DFT results

r²SCAN gives model 2 of the a-HfO₂/a-SiO₂ interface with a nearby O vacancy and added N (1.0 Å into the a-HfO₂ from interface 1) (remark: one site in one model; a metastable level in HSE06; includes a wider rearrangement of the stack; the same calculation in HSE06 missed its lab check) a +3/+2 CTL referenced to the VBM of amorphous HfO₂ of 0.90 eV.